First-principles data

Q: What does r2SCAN on HSE06 geometries give for C on O's site next to N on O's site in monoclinic ZrO2 (space group P21/c) (charge 0, spin 1/2, on the O site with 4 Zr at a mean 2.21 Å and the O site with 3 Zr at a mean 2.09 Å, about C1 symmetry, nucleus: Zr with 6 O at 2.07 to 2.31 Å and 1 C at 2.41 Å, 3.69 Å from the atom with the most spin) (remark: this charge is never the stable one; the isotropic part lacks core polarization; in a test radical the isotropic part was over 25% off the all-electron value)?
A: The axial ⁹¹Zr hyperfine coupling b (A∥ = a + 2b) is -6.00 MHz.

Q: What does r2SCAN + Landauer transport give for the Al-doped Σ7 (0001) twist grain boundary of hcp Ru (taking the place of ruthenium atoms, 2.26 solute atoms per square nanometre) (remark: this method missed its lab check on pure metals' clean boundaries; may not be converged)?
A: The specific resistance added to the clean boundary's is 0.17 fΩ m², the specific resistance is 0.797 fΩ m², the mean electron reflection probability is 57.3 % and the Landauer conductance per area is 0.7194 ×10¹⁵ S/m².

Task: estimate the HSE06-D3//r2SCAN+rVV10 result for MoO<sub>2</sub>Cl<sub>2</sub> on Si(100)-(2×1) with each dimer atom capped by a single Br (coverage 0.85 per nm², reacted: MoO2Cl2Br (with Br from the surface, on Si)) (remark: not checked against measurements; other products may be lower).
Answer: reactive adsorption energy from the gas (negative if exothermic) -0.51 eV

Q: What does r2SCAN molecular dynamics give for the recoil ejection of HfCl2 from the surface of rearranged form of bare monoclinic HfO2(001), then modified (O replaced by 2 Cl: 5.7 per nm²) (kick along the outward normal to the group HfCl2 as a whole, which has 1 Hf-O and 2 Hf-Cl bonds to the surface and whose Hf lies 1.98 Å below the highest atom, 1.06 nm² cell at 0 K, one trajectory after a recoil of 3.963 eV, the departing fragment being the kicked atoms with any ligands that hung on them, less any that have broken away) (remark: may be off, as the trajectory didn't conserve energy well)?
A: The rise of the departing fragment (at 596.02 fs) is 3.51 Å, the rise of the departing fragment (at 749.02 fs) is 4.00 Å and the rise of the departing fragment (at 887.02 fs) is 4.51 Å.

Q: What does HSE06 ΔSCF on r2SCAN geometries give for an In atom (neighbours O at 2.06, 2.08, 2.09, 2.16 and 2.19 Å; nearest metal In at 3.13 Å; 2.45 Å from the defect) at an O vacancy (charge +2; the missing O was bonded to 3 In; nearest metals In at 2.4 Å, In at 2.6 Å, In at 2.8 Å, In at 2.8 Å and Ga at 2.9 Å) in amorphous indium gallium oxide with an atomic In:Ga ratio of 3:1 (remark: not checked against measurements; a learned potential made the glass; without the cell's charged background, about 0.2 eV higher per unit of positive charge)?
A: The core-level In 3d binding-energy shift (relative to its element's mean in the defect-free film) is 0.23 eV.

Task: estimate the r2SCAN+rVV10 result for a 6-atom Rh nucleus on low-cristobalite SiO<sub>2</sub>(101) covered with 4.9 NH<sub>2</sub> per nm² (most stable cluster geometry obtained, surface reaction not included) (remark: this method missed its lab check; may include a change of the surface itself; includes a change of depth between the clusters; rests on an intact structure that is metastable against reacting with the surface; the surface is metastable, as it has a lower form).
Answer: energy to split into adsorbed clusters of 4 and 2 atoms 2.28 eV

Task: estimate the DFT-r2SCAN result for an O atom (neighbours In at 2.06 Å (which has 6 O), In at 2.07 Å (6 O), In at 2.20 Å (6 O)) in amorphous indium zinc oxide with an atomic In:Zn ratio of 5:1 (quenched, defect-free, sample ID 3) (remark: not checked against measurements; a learned potential made the glass).
Answer: initial-state O 1s binding-energy shift (relative to its element's mean in the defect-free film) -0.52 eV

Q: What does HSE06 on r2SCAN geometries give for an In atom (with a share of the trapped electrons; neighbours O at 2.18, 2.21, 2.25 and 2.56 Å; nearest metal In at 3.06 Å; 3.71 Å from the defect) at interstitial H (charge -1; as a hydroxyl; nearest metals Ga at 2.4 Å, In at 2.8 Å, Ga at 2.9 Å, Ga at 3.1 Å and Ga at 3.4 Å) in amorphous indium gallium oxide with an atomic In:Ga ratio of 1:2 (remark: such values missed their lab check, which had only other elements; a learned potential made the glass; metals trap two of the electrons, and in HSE06 such forms are almost never as stable as charge +1)?
A: The quadrupole coupling C_Q of ¹¹⁵In is -337 MHz and the field-gradient asymmetry η is 0.54.